compound & space group & functional & result \\
\hline
TaNbC & Pnma, orthorhombic & DFT-r2SCAN & magnitude of e²qQ/h at the Nb site 26.7 MHz; highest nuclear quadrupole resonance frequency of niobium 4.46 MHz; main component V$_{zz}$ of the EFG tensor at C -0.41 ×10²¹ V/m²; EFG asymmetry (C) 0.82 \\
C19H13NO & P-1 & r2SCAN+rVV10 & magnitude of e²qQ/h at the N site 4.19 MHz; highest nuclear quadrupole resonance frequency of nitrogen 3.17 MHz \\